Simulation summary

Compound  Symmetry  System  Theory  Remark  Result
RuAl (ruthenium aluminide)  Pm-3m  V_Ru-V_Al divacancy  PBEsol  the same calculation in r2SCAN missed its lab check on diffusion in compounds; its lowest form is 2 × Ru vacancy plus Ru on Al's site; uses lower magnetic states in which it wasn't relaxed  effective defect formation energy in the stoichiometric compound at 300 °C 3.82 eV
Al3Y  P6_3/mmc  Y_i center  RPBE  not checked against measurements  effective defect formation energy in the stoichiometric compound at 300 °C 4.66 eV
the Al vacancy on Au-terminated fluorite AuAl2(100)  -  ideal cut, lowest-energy termination  r²SCAN  not checked against measurements; its lowest form is 2 × Al vacancy plus Al adatom; a lower form of the defect may exist; this ideal face wouldn't be stable in equilibrium  effective formation energy, measured from the perfectly stoichiometric bulk crystal at 300 °C 0.28 eV
osmium adatom on the Al termination of CsCl-type OsAl(100)  -  unreconstructed surface, lowest-energy termination  RPBE  not checked against measurements; uses lower magnetic states in which it wasn't relaxed  effective formation energy, measured from the perfectly stoichiometric bulk crystal at 300 °C 1.68 eV
PtAl  P2_13  V_Pt-V_Al divacancy  r²SCAN  this method missed its lab check on diffusion in compounds  effective defect formation energy in the stoichiometric compound at 300 °C 2.90 eV
ZrAl  Cmcm  V_Zr-V_Al divacancy  PBEsol  the same calculation in r2SCAN missed its lab check on diffusion in compounds  effective defect formation energy in the stoichiometric compound at 300 °C 4.36 eV
HfAl  Cmcm  Al_i center  r²SCAN  not checked against measurements  effective defect formation energy in the stoichiometric compound at 300 °C 3.28 eV
Al vacancy on Al/Cu-terminated D513 Cu2Al3(11-20)  -  unreconstructed  r²SCAN  not checked against measurements; this ideal face wouldn't be stable in equilibrium  effective formation energy, measured from the perfectly stoichiometric bulk crystal at 300 °C 0.85 eV
Si adatom on the CsCl-type RuSi(210) surface with Si termination  -  unreconstructed surface, lowest-energy termination  PBEsol  not checked against measurements; this ideal face wouldn't be stable in equilibrium  effective formation energy, measured from the perfectly stoichiometric bulk crystal at 300 °C -0.36 eV
Mo3Al  Pm-3n  V_Al center  RPBE  the same calculation in r2SCAN missed its lab check on diffusion in compounds  effective defect formation energy in the stoichiometric compound at 300 °C 2.91 eV
Al4Ca  I4/mmm  Al_i center  r²SCAN  not checked against measurements  effective defect formation energy in the stoichiometric compound at 300 °C 2.06 eV
Al3V (vanadium trialuminide)  I4/mmm  Al_i center, D0₂₂ phase  RPBE  not checked against measurements  effective defect formation energy in the stoichiometric compound at 300 °C 4.70 eV